{"compound": "Si7C5", "space_group": "Pm", "system": "neutral Li interstitial, 24-atom cell", "method": "r2SCAN", "electronic density of states near the Fermi level (within about 0.4 eV) [states/eV per atom]": 0.129}
{"compound": "Cu3AsSe4", "space_group": "I-42m", "system": "Sc substituting for Cu (site 1 of 2), 1 in 12", "method": "HSE06", "electronic density of states near the Fermi level (within about 0.4 eV) [states/eV per atom]": 0.196}
{"compound": "Fr2CuF5", "space_group": "P4/mmm", "system": "neutral Fr vacancy, 32-atom cell, from the pure elements", "method": "HSE06", "remark": "doubtful: it includes the strain energy of another functional's geometry", "defect formation enthalpy ΔHf [eV]": 7.3}
{"compound": "ε1-Cu3Ge", "space_group": "Pmmn", "system": "(100) surface, 4.2 Å film", "method": "PBEsol", "surface energy γ [J m-2]": 1.2}
{"compound": "orthorhombic Mg1 Sc1 Sn1 Zr5", "space_group": "Amm2, orthorhombic", "method": "HSE06", "V/N [Å³ per atom]": 22}
{"compound": "cubic Cu7 Pd1", "space_group": "Fm-3m, cubic", "system": "Ag_Pd center, 1 in 4", "method": "r2SCAN", "energy of substitution [eV]": 1.0}
{"compound": "orthorhombic Ni3 Ru1 Si8", "space_group": "Fmmm, orthorhombic", "system": "In_Si center, 1 in 16", "method": "r2SCAN", "lattice constant a [Å]": 7.732, "cell length b [Å]": 7.745, "c lattice constant [Å]": 11.06, "average of the 10 shortest interatomic distances from the doping site [Å]": 2.674, "change in cell volume per atom [%]": 3.054}
{"compound": "monoclinic Ca1 P1 Zn1 (110)", "space_group": "C2/m, monoclinic", "system": "3.7 Å film", "method": "r2SCAN", "E_vac − E_CBM [eV]": 3.4}
{"compound": "Ca6Zn5Sn", "space_group": "Immm", "system": "(100) surface, 7.7 Å film", "method": "r2SCAN", "electronic density of states near the Fermi level (within about 0.2 eV) [states/eV per atom]": 0.709}
{"compound": "monoclinic B2 Ca3 Pd1 Pt6", "space_group": "C2/m, monoclinic", "system": "neutral V_Pt center (12-fold site), 36-atom cell", "method": "r2SCAN", "maximum atomic displacement in the host lattice [Å]": 0.092}
{"compound": "orthorhombic Al1 Ce2 Ru2 (110)", "space_group": "Cmce, orthorhombic", "system": "10.1 Å film", "method": "HSEsol", "work function φ [eV]": 3.2}
{"compound": "rhombohedral In1 Mg2 N1", "space_group": "R-3m, rhombohedral", "system": "neutral V_In center, 28-atom cell, from the pure elements", "method": "r2SCAN", "defect formation enthalpy ΔHf [eV]": 0.6}
{"compound": "TiNbAlN", "space_group": "P-6m2", "system": "neutral Ti vacancy, 32-atom cell", "method": "PBEsol", "electronic density of states near the Fermi level (within about 0.4 eV) [states/eV per atom]": 0.449}
{"compound": "tetragonal silver(I) chloride (100)", "space_group": "P42/mnm, tetragonal", "system": "7.1 Å film", "experimental value": "AgCl (Fm-3m): electron affinity = 3 eV", "method": "HSE12", "E_vac − E_CBM [eV]": 3.7}
{"compound": "monoclinic Co1 S4 Ti2 (001)", "space_group": "C2/m, monoclinic", "system": "10.2 Å film", "method": "r2SCAN+rVV10", "work function φ [eV]": 5.1}
{"compound": "monoclinic ordered In0.6Ga0.4As", "space_group": "C2, monoclinic", "system": "Te_As center (site 2 of 3), 1 in 15", "method": "r2SCAN", "lattice constant a [Å]": 13.29, "cell length b [Å]": 5.992, "c lattice constant [Å]": 9.450, "average of the 4 shortest interatomic distances from the doping site [Å]": 2.842, "change in cell volume per atom [%]": 2.811}
{"compound": "orthorhombic Cu4 Ga1 Y1", "space_group": "Cmmm, orthorhombic", "system": "neutral V_Y center, 36-atom cell", "method": "r2SCAN", "electronic density of states near the Fermi level (within about 0.4 eV) [states/eV per atom]": 0.465}
{"compound": "orthorhombic Ag1 Ca4 Cu1 N2 (110)", "space_group": "Amm2, orthorhombic", "system": "7.1 Å film", "method": "r2SCAN+SOC", "remark": "doubtful: it includes the strain energy of another functional's geometry", "surface energy γ [J m-2]": 1.2}
{"compound": "HfZr3S4Se4", "space_group": "P1", "system": "neutral Se interstitial, 24-atom cell, from the pure elements", "method": "HSE06+D3(BJ)", "remark": "doubtful: it includes the strain energy of another functional's geometry", "defect formation enthalpy ΔHf [eV]": 1.2}
{"compound": "tetragonal Si1 Ta1 V1", "space_group": "P4/nmm, tetragonal", "method": "MS0", "electronic density of states near the Fermi level (within about 0.2 eV) [states/eV per atom]": 0.477}
{"compound": "monoclinic Hf2 Se10 Ti2 V1", "space_group": "C2/m, monoclinic", "method": "r2SCAN+D3(BJ)", "lattice constant a [Å]": 13.75, "cell length b [Å]": 3.597, "c lattice constant [Å]": 13.89, "density ρ [g/cm^3]": 6.251, "mean distance to the closest neighbouring atom [Å]": 2.568, "β angle of the conventional unit cell [degrees]": 90.72}
{"compound": "orthorhombic Co1 Ge1 Mo1 (001)", "space_group": "Pnma, orthorhombic", "system": "13.9 Å film", "method": "SCAN+rVV10", "work function φ [eV]": 4.5}
{"compound": "trigonal Bi1 In2 Ni1 Pd1", "space_group": "P3m1, trigonal", "system": "neutral Ni_i center, 30-atom cell", "method": "SCAN+rVV10", "electronic density of states near the Fermi level (within about 0.4 eV) [states/eV per atom]": 0.472}
{"compound": "Pt1 Zn3", "system": "(100) thin film, about 8 Å thick", "method": "PBEsol", "calculated E_gap [eV]": 0.0}